Calculated properties

We ran r2SCAN on tetragonal Ti2CN [P4/mmm] and found that its density is 5.17 g/cm³, its energy above competing phases is 6 meV/atom, its cohesive energy is 6.94 eV/atom and its states at Fermi level is 0.31 per eV per atom.
When chalcopyrite LiGaTe2 is calculated with r²SCAN+rVV10, the density is 4.65 g/cm³, the energy above competing phases is -20 meV/atom and the cohesive energy is 3.12 eV/atom.
When cubic ReNi7 [Fm-3m] is calculated with r2SCAN, the density is 11.23 g/cm³, the energy above competing phases is 123 meV/atom, the cohesive energy is 4.91 eV/atom and the states at Fermi level is 1.29 per eV per atom.
When Zn3InGaO6 [R3m] is calculated with r2SCAN, the density is 6.11 g/cm³, the energy above competing phases is 15 meV/atom and the cohesive energy is 4.19 eV/atom.
When orthorhombic K3BrCl2 [Immm] is calculated with optB86b-vdW, the density is 2.31 g/cm³ and the energy above competing phases is 5 meV/atom.
We ran r²SCAN+rVV10 on orthorhombic Pm6HgS4 [Cmcm] and found that its density is 7.15 g/cm³, its energy above competing phases is -11 meV/atom and its states at Fermi level is 0.44 per eV per atom.
We ran r2SCAN on orthorhombic Pr2Si [Pnma] and found that its density is 5.87 g/cm³, its energy above competing phases is 20 meV/atom and its states at Fermi level is 0.40 per eV per atom.
We ran r2SCAN on orthorhombic Bi4Ti3O12 [Aea2] and found that its density is 7.93 g/cm³, its energy above competing phases is -16 meV/atom and its cohesive energy is 5.30 eV/atom. Experimentally, it has a density of 7.85 g/cm³ (orthorhombic).
When rock-salt ZrSe [Fm-3m] is calculated with r²SCAN+rVV10, the density is 6.96 g/cm³, the energy above competing phases is 393 meV/atom, the cohesive energy is 5.54 eV/atom and the states at Fermi level is 0.76 per eV per atom.
When monoclinic CuNb2Te4 [P21/m] is calculated with r²SCAN+rVV10, the density is 7.40 g/cm³, the cohesive energy is 4.41 eV/atom and the states at Fermi level is 0.416 per eV per atom.
When rhombohedral CaNi3 [R-3m] is calculated with revTPSS, the density is 6.45 g/cm³ and the states at Fermi level is 0.70 per eV per atom.
When tetragonal MnCo2Ga4 [P4/mmm] is calculated with r2SCAN, the density is 7.85 g/cm³, the energy above competing phases is 31 meV/atom, the cohesive energy is 3.62 eV/atom and the states at Fermi level is 0.34 per eV per atom.
We ran r²SCAN+rVV10 on Li3Pd4 [R-3] and found that its density is 8.03 g/cm³, its energy above competing phases is 45 meV/atom, its cohesive energy is 3.55 eV/atom and its states at Fermi level is 0.40 per eV per atom.
We ran r2SCAN on cubic LiSc3Rh4 [Im-3m] and found that its density is 7.39 g/cm³, its cohesive energy is 5.27 eV/atom and its states at Fermi level is 0.389 per eV per atom.
We ran r²SCAN+U on monoclinic Na2CuFeO4 [P2/m] and found that its density is 4.43 g/cm³, its energy above competing phases is 45 meV/atom and its states at Fermi level is 0.39 per eV per atom.
We ran r2SCAN on orthorhombic BaCeO3 [Pnma] and found that its density is 6.30 g/cm³, its energy above competing phases is -39 meV/atom and its cohesive energy is 6.33 eV/atom. Measurements on it find a density of 6.355 g/cm³ (perovskite type, X-ray cell volume).